Crystal & Space group & Case & Theory & Remark & Result \\
\hline
monoclinic (P21/c) ZrO2 with Ga on 3.12% of the cation sites and V on 3.12% of the cation sites & - & stress-free, one quasi-random Zr30GaVO64 cell & r²SCAN+rVV10 & not checked against measurements & K$_{VRH}$ 190 GPa; G$_{VRH}$ 82 GPa \\
2H-AlN & - & Co$_{\mathrm{Al}}$ defect, charge state 0, S = 2, approximately Cs symmetry & r²SCAN on HSE06 geometries & - & spin population summed over all Al atoms 0.12 electrons; spin population summed over all Co atoms 2.90 electrons; spin population summed over all N atoms 0.99 electrons \\
TaSi$_2$ & P6$_2$22 & phosphorus trapped by the silicon vacancy, P coordination: 5 Ta + 7 Si, incl. E$_f$ of the Si vacancy, μ_P from P2(g), μ_Si from elemental Si & r²SCAN+rVV10 on rescaled r²SCAN geometries & not checked against measurements & dissolution energy neglecting zero-point vibrations -1.08 eV; impurity solution energy after r2SCAN zero-point correction -1.05 eV \\
scission of the Si-N bond of SiF$_3$-NHSiH$_3$ (a Si3N4 model cluster) by OH⁻ in aqueous solution & - & associative pathway, 6 additional explicit waters, etchant concentration 1 mol/L & PBE0-D3(BJ)/SMD//B3LYP-D4 & this method missed its lab check & Int3 adduct free energy vs. free reactants (25 °C) -65.3 kJ mol⁻¹; TS4 Gibbs energy ΔG referenced to the separate reactants at 25 °C (Si–N bond rupture) -54.0 kJ mol⁻¹; Gibbs free energy of the product complex relative to the separated reactants at 25 °C -91.1 kJ mol⁻¹ \\
amorphous In-Ga-Zn oxide (In:Ga:Zn = 3:1:1) & - & O atom (of a hydroxyl; neighbours In at 2.17 Å (which has 5 O), In at 2.37 Å (6 O), In at 2.55 Å (6 O); H at 0.993 Å; 0.99 Å from the defect) at interstitial H (charge +1; as a hydroxyl; nearest metals In at 2.4 Å, Zn at 2.6 Å, In at 2.6 Å, In at 2.9 Å and Ga at 3.0 Å), 1 eV broadening, energy scale calibrated to ZnO's measured peak & LAK with a full core hole on r²SCAN geometries & not checked against measurements; a learned potential made the glass & O K-edge XAS peak cross-section (1st of 2 peaks) 1.27 Mb; maximum cross-section σ$_{max}$ of O K-edge absorption peak 2 of 2 0.40 Mb \\
extra Fe atom in FSG dielectric (SiOF) (7% F) & - & q = +1 e, Fermi level in mid-gap, arithmetic mean over the global-minimum sites of the cells & DD-PBE0 on r²SCAN geometries & not checked against measurements; the glass is a bond-switching model & E$_{sol}$ (ref. free Fe atom) -1.45 eV \\
monoclinic HfO$_2$(001) film with Ti$_3$AlC(001) top and bottom electrodes & - & O atom (bonded to 3 Hf at 2.01 to 2.12 Å; 2.9 Å from the defect's centre; 3.4 Å into the monoclinic HfO2(001) from the electrode's outer plane) at N on O's site (1.7 Å into the monoclinic HfO2(001) from the electrode's outer plane) in a stack & r²SCAN ΔSCF & atoms' shifts narrowly missed their lab check; one small model of the interface; atoms move off their sites; the stack's own moments are left out; the oxide's binding energies are probably too high & Fermi-level-referenced O 1s binding energy (calibrated with one measured line) 531.16 eV \\
amorphous In-Ga-Zn-O (In:Ga:Zn = 5:1:6) & - & H atom (of a hydroxyl; nearest O at 0.984 and 1.92 Å; its O has Zn at 2.01 Å (which has 4 O), In at 2.21 Å (6 O), In at 2.22 Å (6 O)) at interstitial H (charge +1; as a hydroxyl; nearest metals Zn at 2.4 Å, Ga at 2.5 Å, In at 2.7 Å, In at 2.7 Å and In at 3.0 Å) & LAK on r²SCAN geometries & such values missed their lab check, which had only other elements; a learned potential made the glass; includes a lasting rearrangement of the glass & ²H NMR quadrupolar coupling parameter C_Q 0.237 MHz; η (EFG) 0.02 \\